Computed values

Task: estimate the TASK result for H2P2ZrO6 (space group P-3) (remark: doubtful).
Answer: direction-averaged hole mass m_h (harmonic mean) 3.095 m0

Task: estimate the LMBJ result for AlB2AsPSb (space group Cm).
Answer: direction-averaged hole mass m_h (harmonic mean) 0.312 m0

Q: What does r²SCAN+rVV10 give for LiSnBr3 (space group Cmc21)?
A: The direction-averaged hole mass m_h (harmonic mean) is 2.137 m0.

Q: What does rVV10 give for Hf3PtS8 (space group P2/m)?
A: The direction-averaged hole mass m_h (harmonic mean) is 0.761 m0, the Voigt–Reuss–Hill shear modulus is 20.40 GPa, the E_VRH is 52.01 GPa and the Poisson's ratio (Hill) is 0.275.

Task: estimate the r²SCAN-L result for MgBeSi2As2P2 (space group C2).
Answer: direction-averaged hole mass m_h (harmonic mean) 0.340 m0 and E_mix (ref. MgBeSi2As4 and MgBeSi2P4, both I-4) 6.811 meV per atom

Q: What does r²SCAN+D3(BJ) give for a sheet of kermesite (Sb2OS2) (space group P-1) (1 layer)?
A: The direction-averaged hole mass m_h (harmonic mean) is 2.308 m0.

Q: What does r²SCAN+D3(BJ) give for Zr2TiS3Se3 (space group Cm)?
A: The direction-averaged hole mass m_h (harmonic mean) is 0.268 m0.

Task: estimate the DFT (LDA) result for Ga4AlP3As2 (space group R3m).
Answer: direction-averaged hole mass m_h (harmonic mean) 0.153 m0

Task: estimate the MS2 result for InGa3P2Sb2 (space group C2).
Answer: direction-averaged hole mass m_h (harmonic mean) 0.139 m0

Task: estimate the rVV10 result for a sheet of AgBSe2 (space group P-1) (2 layers).
Answer: direction-averaged hole mass m_h (harmonic mean) 1.624 m0

Task: estimate the DFT-HSE06 result for MgZn2Sn5O8 (space group Pmm2).
Answer: direction-averaged hole mass m_h (harmonic mean) 1.476 m0

Q: What does DFT-PBEsol give for Zn8S6TeSe (space group Pm)?
A: The direction-averaged hole mass m_h (harmonic mean) is 0.306 m0, the median optical excitation energy is 5.662 eV and the E_mix (ref. Zn4S3Te and Zn4S3Se, both R3m) is 1.152 meV per atom.

Q: What does r²SCAN+D3(BJ)-ATM give for a freestanding sheet of MoReS4 (space group Pm) (1 layer)?
A: The direction-averaged hole mass m_h (harmonic mean) is 1.023 m0.

Task: estimate the DFT-PBEsol result for CsRb3Na2As2 (space group P3m1) (remark: doubtful: the gap is so narrow that the bands may be inverted).
Answer: direction-averaged hole mass m_h (harmonic mean) 0.889 m0

Task: estimate the r²SCAN+D3(BJ) result for a freestanding sheet of BiSbSe2Te (space group R3m) (1 layer).
Answer: direction-averaged hole mass m_h (harmonic mean) 0.486 m0

Q: What does DFT-PBEsol give for Ba4PBiO (space group I4mm)?
A: The direction-averaged hole mass m_h (harmonic mean) is 0.222 m0, the Voigt–Reuss–Hill shear modulus is 17.48 GPa, the E_VRH is 45.34 GPa, the single-crystal elastic constant C11 is 59.91 GPa and the single-crystal elastic constant C12 is 30.49 GPa.

Task: estimate the optB88-vdW result for a freestanding sheet of CaSn2S5 (space group Pmmn) (1 layer) (remark: doubtful).
Answer: direction-averaged hole mass m_h (harmonic mean) 0.679 m0

Q: What does DFT-r2SCAN give for BaPb4Se5 (space group Immm) (remark: doubtful)?
A: The direction-averaged hole mass m_h (harmonic mean) is 0.278 m0.

Q: What does SOGGA give for Li2BaSiTe4 (space group I-42m)?
A: The direction-averaged hole mass m_h (harmonic mean) is 0.505 m0.

Task: estimate the r²SCAN-L result for ZrP2O6F2 (space group P-3m1) (remark: doubtful).
Answer: direction-averaged hole mass m_h (harmonic mean) 2.370 m0

Q: What does HSEsol give for Y3Sc2InN6 (space group Pmm2)?
A: The direction-averaged hole mass m_h (harmonic mean) is 0.415 m0.

Q: What does DFT (LDA) give for a freestanding sheet of ZrSnSe4 (space group Cmc21) (3 layers)?
A: The direction-averaged hole mass m_h (harmonic mean) is 0.422 m0.

Q: What does optB88-vdW give for Na2LaYTe2S2 (space group P2/m) (remark: doubtful)?
A: The direction-averaged hole mass m_h (harmonic mean) is 0.516 m0.

Task: estimate the DFT-PBEsol result for CaZnAsH (space group R-3m).
Answer: direction-averaged hole mass m_h (harmonic mean) 0.258 m0, Voigt–Reuss–Hill shear modulus 43.85 GPa, E_VRH 105.5 GPa, single-crystal elastic constant C11 129.9 GPa and single-crystal elastic constant C12 36.22 GPa

Q: What does DFT-PBEsol give for Mg4CdHgZn2Se8 (space group Pm)?
A: The direction-averaged hole mass m_h (harmonic mean) is 0.294 m0 and the E_mix (ref. Mg2HgZnSe4 and Mg2CdZnSe4, both R3m) is 0.081 meV per atom.

Q: What does DFT (LDA) give for In4Ga2Te3Se3 (space group Cm)?
A: The direction-averaged hole mass m_h (harmonic mean) is 0.218 m0.

Task: estimate the DFT-r2SCAN result for Cd6ZnHgS6Te2 (space group P1) (remark: doubtful).
Answer: direction-averaged hole mass m_h (harmonic mean) 0.316 m0

Task: estimate the DFT-r2SCAN result for Ag2SnTe3 (space group Cmc21) (remark: doubtful: the gap is so narrow that the bands may be inverted).
Answer: direction-averaged hole mass m_h (harmonic mean) 1.024 m0

Task: estimate the DFT-PBEsol result for Mg4W3TeO16 (space group C2) (remark: doubtful).
Answer: direction-averaged hole mass m_h (harmonic mean) 4.631 m0

Q: What does DFT-r2SCAN give for AgGaSTe (space group I212121) (remark: doubtful)?
A: The direction-averaged hole mass m_h (harmonic mean) is 0.586 m0.

Task: estimate the DFT-PBEsol result for Zn2GeTe4 (space group I-42m).
Answer: direction-averaged hole mass m_h (harmonic mean) 0.214 m0, Voigt–Reuss–Hill shear modulus 18.37 GPa, E_VRH 46.15 GPa, single-crystal elastic constant C11 47.20 GPa and single-crystal elastic constant C12 16.44 GPa

Q: What does DFT (LDA) give for Rb2CuAuBr6 (space group I4/mmm)?
A: The direction-averaged hole mass m_h (harmonic mean) is 0.381 m0.